DFT results

crystal & space group & method & unscreened plasma energy of free electrons [eV] & least unscreened plasma energy over polarisations [eV] & lowest plasmon [eV] & plasmonic quality −ε1/ε2 at 633 nm & sunlight absorbed by an opaque piece [%] & daylight through a 10 nm film [%] \\
\hline
AuInGa2 & R3m & r²SCAN & 7.95 & 7.73 & 12.34 & 1.4 & 19 & 18 \\